1. alpha-cristobalite SiO2 (101) surface carrying 4.9 × 10¹⁴ single silanols/cm², band of the skeletal bend at CH bonded to two C and Hf (the higher in wavenumber of 2 such; 2 modes per cell) at the reacting site after the step O-H* + Hf(MeCp)2Me(OMe) → O-Hf(MeCp)2(OMe)* + CH4, 1.6 nm² cell: rev-vdW-DF2 (remark: such values missed their lab check in r2SCAN+rVV10; the product may have lower forms) intensity-weighted band center in the harmonic approximation 845 cm⁻¹
2. amorphous InGaZnO4 (cooled at 3 K/ps), Zn atom (bonded to 4 O; 2.94 Å from the defect) at interstitial H (charge -1; as a hydroxyl; nearest metals Ga at 2.4 Å, Zn at 2.5 Å, Zn at 2.9 Å, Zn at 2.9 Å and Ga at 3.1 Å): HSE06 on r²SCAN geometries (remark: such values missed their lab check; a learned potential made the glass; metals trap two of the electrons, and in HSE06 such forms are almost never as stable as charge +1) ⁶⁷Zn quadrupolar coupling constant C_Q 36.6 MHz
3. hydroxylated monoclinic HfO2(-111), with 2.3 terminal OH and 2.3 bridging OH per nm², surface Hf atom (bonded to 6 O, and to N of the adsorbate; 1.8 Å below the adsorbate-free surface's top heavy atom; one of 2 alike) beside the adsorbed product of the step O-H* + Hf(NEtMe)4 → O-Hf(NEtMe)3* + HNEtMe, coverage 0.76 per nm²: r²SCAN ΔSCF on r²SCAN+rVV10 geometries (remark: its lab check passed, but had no case like this; its calibration, in a metal, may not carry over; the product may have lower forms; less sure for a transition metal in a compound) Hf 4f7/2 core-level binding energy (CLBE, from the surface's pre-adsorption vacuum level, aligned to one measured peak) 21.28 eV
4. diamond cubic Si, cobalt interstitial (Co_i), net spin 2 μB at charge +1 and 1 μB at charge 0: r²SCAN (remark: the spin is unsure; such values missed their lab check) Franck–Condon relaxation energy in charge state +1 after a vertical transition from charge state 0 0.04 eV, Huang–Rhys factor S for relaxation in charge state +1 from the geometry of charge state 0 1.3, energy of the effective phonon mode at charge +1, 1D configuration coordinate for the +1/0 transition 30 meV, Franck–Condon relaxation energy in charge state 0 after a vertical transition from charge state +1 0.04 eV, Huang–Rhys factor S for relaxation in charge state 0 from the geometry of charge state +1 1.2, energy of the effective phonon mode at charge 0, 1D configuration coordinate for the +1/0 transition 30 meV